First-principles data

| Crystal | System | Theory | Remark | Result |
|---|---|---|---|---|
| O interstitial near the amorphous HfO2/amorphous InGaZn4O7 interface | 0.3 Å into the amorphous HfO2 from interface 2, bonded to 1 O at charge +2, bonded to 1 Hf + 1 In + 1 Zn at charge -2 | DFT-HSE06 | one site in one model; includes a wider rearrangement of the stack; the defect moves or rebonds away from this site; not converged with the cell's size; its depth differs with its charge; this method missed its lab check | (+1/0) charge transition level above the VBM of amorphous InGaZn4O7 1.67 eV; trap depth below the conduction band of amorphous InGaZn4O7, +1/0 transition 0.81 eV; (+1/0) charge transition level above the VBM of amorphous HfO2 1.68 eV; trap depth below the conduction band of amorphous HfO2, +1/0 transition 3.88 eV |
| defect complex of N_O and H near the interface of amorphous Al2O3 on amorphous InGaZn4O7 | 0.3 Å into the amorphous Al2O3 from interface 1 | DFT-HSE06 | one site in one model; a metastable level; the glass itself may hold the carrier; this method missed its lab check | (+2/+1) charge transition level above the VBM of amorphous InGaZn4O7 0.96 eV; (+1/0) charge transition level above the VBM of amorphous InGaZn4O7 0.89 eV |